Compound & Case & Theory & Remark & Core-level C 1s binding-energy shift (relative to C bonded to 3 H and Al in gaseous AlMe3) [eV] & Initial-state part of the C 1s shift (relative to C bonded to 3 H and Al in gaseous AlMe3) [eV] & Final-state (screening) part of the C 1s shift (relative to C bonded to 3 H and Al in gaseous AlMe3) [eV] \\
\hline
4H-SiC(0001) surface with one OH bonded to each topmost Si atom & C atom (bonded to 3 H and Al; one of 3 alike) of intact adsorbed AlMe3, adsorbed at an areal density of 1.02/nm² & r²SCAN ΔSCF on r²SCAN+rVV10 geometries & not checked against measurements; an idealized termination & -1.86 & -0.72 & -1.14 \\